Calculated properties

zinc-blende AlAs [F-43m]
functional: DFT-PBEsol
electron effective mass: 0.31 electron masses
lab value: electron mass = 0.71 m_e (density-of-states, X minimum)

Sc2InN3 [P-3m1], +2% biaxial strain in the (10-10) plane
functional: DFT (r2SCAN)
remark: doubtful
electron effective mass: 0.60 electron masses

Zn3S2Se [Cm]
functional: vdW-DF2
electron effective mass: 0.12 electron masses

Sr2ScNbO6 [No. 87], +3% uniaxial strain along [100], other dimensions held
functional: WC
remark: doubtful: the result may have an error that comes from the set-up or the analysis
electron effective mass: 0.74 electron masses

MgZn2Se3 [No. 156]
functional: LDA (VWN)
electron effective mass: 0.11 electron masses

SrCaTi2O6 [No. 99], +3.6% biaxial strain in the (001) plane
functional: DFT-PBEsol
electron effective mass: 0.58 electron masses

CuInW2O8 [P2]
functional: DFT (LDA)
electron effective mass: 1.74 electron masses

scheelite-type sodium perrhenate, +3.6% biaxial strain in the (001) plane, other dimensions held
functional: r2SCAN+rVV10
electron effective mass: 3.71 electron masses

SbI3 [R-3], on the lattice of AsI3
functional: GLLB-SC
electron effective mass: 0.52 electron masses

ordered Ge0.125Si0.875C [No. 156]
functional: DFT (r2SCAN)
electron effective mass: 0.34 electron masses

YScInN3 [No. 156]
functional: DFT-PBE
electron effective mass: 0.48 electron masses

Zn6GaAl3O12 [Cm]
functional: mBJ
electron effective mass: 0.39 electron masses